Simulation summary

Crystal & Symmetry & Method & Remark & ΔE$_f$ [eV per atom] & experiment \\
\hline
RuRh4Ti5 & P4/mmm & r2SCAN+rVV10 & - & -0.79 & - \\
W$_3$NbTa$_2$C$_4$ & #6 & mBEEF & doubtful: it includes the strain energy of another functional's geometry & -0.26 & - \\
Ca2Ag3Sn & R-3m & SevenNet-l3i5 (machine-learned potential) & - & -0.36 & - \\
Pd$_7$Co & #225 & PET-OMat-S (machine-learned potential) & - & 0.02 & - \\
Pd$_8$Pt$_2$NbTa & #12 & r2SCAN+SOC & - & -0.44 & - \\
monoclinic WO$_3$ & #14 & vdW-DF2 & doubtful: it includes the strain energy of another functional's geometry & -2.47 & formation enthalpy -194 kcal/mol (298 K) \\
LuLa$_3$S$_4$TeSe & #1 & r2SCAN+D4+SOC & - & -2.31 & - \\
B$_5$PAs$_3$Sb & #160 & r2SCAN+D3(BJ)-ATM & - & -0.03 & - \\
PtNb$_3$Hf$_2$ & #166 & WC & doubtful: it includes the strain energy of another functional's geometry & -0.35 & - \\
Pb2Hg2S3Se & R-3m & DFT (LDA) & - & -0.36 & - \\
InHf$_3$N & #221 & DFT-PBEsol & - & -0.85 & - \\
ordered AlAs$_{0.2}$Sb$_{0.8}$ & #8 & DFT-PBEsol & - & -0.17 & - \\
CuNiCoTa & #47 & DFT (LDA) & doubtful: it includes the strain energy of another functional's geometry & -0.09 & - \\
SrMg5Sb4 & P-3m1 & DFT-r2SCAN & - & -0.70 & - \\
Ba2Sb & I4/mmm & DFT-PBEsol & - & -0.90 & - \\
In$_2$Ni$_3$Ca & #191 & PET-OMat-S (machine-learned potential) & - & -0.18 & - \\
KNaLiAlH6 & F-43m & SevenNet-l3i5 (machine-learned potential) & - & -0.22 & - \\
AlIrRuZr & #216 & r2SCAN+rVV10 & - & -0.98 & - \\
AlTl$_2$LiCl$_6$ & #225 & DFT-r2SCAN & - & -1.62 & - \\
NiSc$_2$As & #38 & RPA@r2SCAN & - & -0.97 & - \\
AlNi$_2$Ti & #194 & OFR2 & - & -0.57 & - \\
PtLaSb & #156 & PET-MAD-S 1.6 (machine-learned potential) & doubtful & -1.30 & - \\
Ga$_4$BAs$_3$Sb$_2$ & #8 & DFT-PBEsol & - & -0.10 & - \\
AlCuPd$_2$ & #139 & PET-OMat-S (machine-learned potential) & - & -0.64 & - \\
ordered Zn$_{0.75}$Cd$_{0.25}$S & #215 & DFT (LDA) & doubtful: it includes the strain energy of another functional's geometry & -0.82 & - \\
Cd$_3$PCl$_3$ & #6 & PET-OMat-S (machine-learned potential) & - & -0.85 & - \\
Ga$_4$Ba$_2$TeSe$_7$ & #6 & DFT-r2SCAN & - & -1.24 & - \\
Al$_3$PSb$_2$ & #156 & DFT-PBEsol & - & -0.20 & - \\
In3Ga2Al2N7 & I-4m2 & vdW-DF3-opt1 & - & -0.62 & - \\
AgCuSrBa & #216 & MS2 & - & 0.01 & - \\
Mo$_4$B$_2$SnGe & #187 & DFT-r2SCAN & - & -0.18 & - \\
Sr2CuAgP2 & P-6m2 & DFT (LDA) & doubtful: it includes the strain energy of another functional's geometry & -0.81 & - \\